At the TASK level, a nanosheet of Sb$_{6}$SeTe$_{8}$ [C2/m] (1 layer thick) shows an electron affinity χ of 3.7 eV.
According to GW (G0W0 from r2SCAN), NaTaN$_{2}$ [I$\bar{4}$2d] has a calculated band gap E$_{g}$ of 3.8 eV.
According to hybrid DFT (HSE06), a (1 1 0)-oriented surface of TiNbMnRu [P4mm] (19.3 Å thick layer) has a DOS within ~0.2 eV of E$_{F}$ of 0.306 states/eV per atom.
At the hybrid DFT (HSE06) level, a $\mathrm{Zr_{Y}}$ center (14-fold site) in Y$_{6}$PtIn$_{2}$ [P$\bar{6}$2m] (substituted fraction x = 1/18) shows a DOS within ~0.4 eV of E$_{F}$ of 0.953 states/eV per atom.
At the DFT (PBEsol) level, Pt substituting for Ni in marcasite-type NiSe2 [Pnnm] (1 in 8) shows a ΔE$_{sub}$ of 0.2 eV.
At the DFT (r2SCAN) level, Ge$_{4}$Sn$_{2}$SeTe$_{5}$ [Cm] shows an average volume per atom of 29 Å³ per atom.
According to HSE12, a (11$\bar{2}$0)-oriented surface of MgAu$_{2}$AgAl$_{2}$ [P$\bar{3}$m1] (9.0 Å thick layer) (remark: doubtful: it includes the strain energy of another functional's geometry) has a surface energy γ of 1.0 J/m².
At the r2SCAN+rVV10 level, KNaCdSnS4 [I-4] (remark: doubtful: it relaxed to a cell whose proportions differ from the given one's by over 8%) shows an effective mass of electrons of 0.30 mₑ.
According to DFT (PBEsol), a (1 0 1)-oriented surface of Pt$_{4}$AgCu$_{5}$ [P4/mmm] (8.1 Å thick layer) has a work function of 5.0 eV.
According to HISS, a (10$\bar{1}$1)-oriented surface of SrMg$_{2}$As$_{2}$ [P$\bar{3}$m1] (10.1 Å thick layer) (remark: doubtful: it includes the strain energy of another functional's geometry) has a surface energy γ of 0.5 J/m².
At the DFT (PBEsol) level, a neutral $\mathrm{V_{Sn}}$ center in Ti$_{6}$PdSn [Pm$\bar{3}$] (supercell size: 32 atoms, reference: pure elements) shows an E$_{form}$ of 4.1 eV.
According to mBEEF, a (0 1 0)-oriented surface of ordered Ge$_{0.75}$Si$_{0.25}$ [Pmm2] (H-terminated 6.5 Å slab) has an electron affinity χ of 3.7 eV.